compound, symmetry, case, method, remark, result
Ge1 In1 Se3, "P3̄1m, No. 162", -, HSE06 hybrid DFT, -, "computed smallest direct band-gap energy E_g,dir 1.72 eV; computed E_g (with SOC) 1.19 eV"
Cr8 Cu7 In1 O32, "P1̄, No. 2", -, r2SCAN+U, -, ΔH_f -1.4 eV atom⁻¹
Bi1 Se3 Tb1, "Pnma, No. 62", -, r2SCAN+rVV10, -, incompressibility 45 GPa
Ba3NiO4, R-3c, (0001) surface, r2SCAN+rVV10, -, ionization potential (IP) 2.9 eV
TlTaS3, Pnma, -, r2SCAN+rVV10, -, shear elastic modulus 20 GPa; modulus of elasticity 52 GPa
As3 Sr2 Zn2, "C2/m, No. 12", -, r2SCAN meta-GGA, -, ΔH_f -1.0 eV atom⁻¹
Ir3 Se8, "R3̄, No. 148", -, r2SCAN+rVV10, -, computed E_g 0.0 eV
Mg16TiAl12, I-43m, interstitial H, r2SCAN meta-GGA, -, interstitial hydrogen binding energy -0.22 eV; relaxation volume of one H interstitial 4.3 Å³; ΔM_tot of the cell on adding one H atom 0.02 Bohr magnetons
O5 Si1 Sr3 (301) surface, "I4/mcm, No. 140", -, r2SCAN meta-GGA, may be polar, surface formation energy 1.2 J/m2
F2 Mg1, "Pa3̄, No. 205", thallium substituting for magnesium (Tl_Mg), "r2SCAN, against HSE06's band edges", -, depth of the donor charge transition level from the CBM 4.52 eV; acceptor level position above E_v 5.29 eV; distance of the deepest charge transition level from the closer band edge 4.52 eV; defect-related photoluminescence (PL) peak energy 3.04 eV; classical capture barrier 1.25 eV
La3 O6 Y1, "R3̄, No. 148", -, r2SCAN meta-GGA, -, vertical energy gap from the conduction band edge to the next band up 0.60 eV; minimum VB1–VB2 splitting over states near the VBM 0.00 eV; smallest principal effective mass of holes 6.18 m_0; maximum eigenvalue of the hole effective-mass tensor 16.3 m_0; energy separation between the VBM and the opposite-spin valence band edge 0.00 eV; splitting between the top two valence bands at the VBM 0.11 eV
Sc3 Si4 Tb2, "P2₁/c, No. 14", -, r2SCAN meta-GGA, -, ΔH_f -0.9 eV atom⁻¹
Mg4 Mn5 O18 Te3, "P1̄, No. 2", -, HSE06 hybrid DFT, -, maximum magnetic moment on an individual atom 4.19 Bohr magnetons; magnetisation μ_0M 0.00 T; energy by which FM order is favored over the best competing order -13 meV per magnetic atom
BaReN3, C2/c, (010) surface, r2SCAN meta-GGA, -, surface formation energy 0.5 J/m2
Bi3 S3 Se1, "P2₁/m, No. 11", "neutral vacant bismuth site (Va_Bi), Bi-rich", r2SCAN+rVV10, -, ΔE_f -0.7 eV
P1 Sb1 Sn1 Zn1, "Cc, No. 9", -, "the study of doping limits (r2SCAN, against HSE06's band edges)", -, n-type Fermi-level limit below E_C 0.149 eV; p-type doping limit above the VBM -0.29 eV